First-principles data

We ran RPBE//rev-vdW-DF2 on CH3OH* → CH2OH* + H* on Ru(10-15) at a TMM precoverage of 2.2 nm⁻² (1.35 nm² cell, tmm: trimethylenemethane) (remark: the layer has a lower arrangement that the search missed; the barrier may be far too high, as the path may not begin at the reactant's lowest pose; counts from the reactant's rearranged layer; the top may be too high, as its layer is in a higher form than the reactant's; the search may have missed a lower arrangement of the layer; any barrier to entering the layer is left out) and found that its Ea,app (from the gas-phase reactant) is 0.49 eV. We ran rev-vdW-DF2 on BH3* → BH2* + H* on Mo(321) already carrying 7.2 × 10¹⁴ Br adatoms/cm² (1.11 nm² cell) (remark: this method missed its lab check on clean surfaces' barriers; any barrier to entering the layer is left out) and found that its Ea,app (from the gas-phase reactant) is -2.38 eV.